First-principles data

* orthorhombic GaPtNiCa2 in Imm2, no. 44, external pressure of 3 GPa: MACE-MPA-0 (machine-learned potential) volume 19.7 Å³/atom
* tetragonal Al3CuRh2W2 in P4mm, no. 99: rMS-RPBEl volume 14.4 Å³/atom
* trigonal ReNb2ZrS8 in P3m1, no. 156, +1.6% biaxial strain parallel to (0001): rVV10 lowest optical phonon at the zone centre (negative if imaginary) 14.20 cm⁻¹
* tetragonal barium orthogermanate in I4/mmm, no. 139, +2% strain along the [001] axis, no transverse cell relaxation: r²SCAN theoretical smallest direct gap 3.388 eV
* orthorhombic Cu2GeS2Se in Imm2, no. 44, -1% biaxial strain parallel to (001): GGA-PBEsol density of states within about 0.2 eV of the Fermi level 0.058 states/eV per atom, energy relative to the unstrained cell 1.132 meV/atom, mean in-plane stress, positive in tension -0.969 GPa
* Ag3PO4 in P-3m1, +0.5% uniaxial strain along [11-20]: r2SCAN+D4 energy relative to the unstrained cell 0.076 meV/atom, uniaxial stress, positive in tension 0.354 GPa
* CdHg2Zn2Se5 in I-4m2, +1% biaxial strain in the (001) plane: vdW-DF-cx energy relative to the unstrained cell 0.641 meV/atom, mean in-plane stress, positive in tension 0.387 GPa
* CuPt-ordered Ga2AsSb, +3% biaxial strain parallel to (0001): PBEsol+SOC density of states within about 0.2 eV of the Fermi level 0.042 states/eV per atom